Simulation summary

[MACE-MPA-0 (machine-learned potential)] rhombohedral calcium zirconium trioxide (#167) (remark: without LO-TO splitting): highest Γ-point phonon frequency = 741 cm^-1
[GGA-PBEsol] tetragonal HfZnAl2 (#123): N(E) within ~0.2 eV of EF = 0.255 states/eV per atom, avg. Fermi velocity vF = 8.179 10⁵ m/s, directionally averaged bare plasma frequency = 5.780 eV, ab-plane unscreened plasma frequency = 5.642 eV, c-axis unscreened plasma energy = 6.046 eV, ⟨ρλ⟩ (orientational average) = 14.11 10⁻¹⁶ Ω m²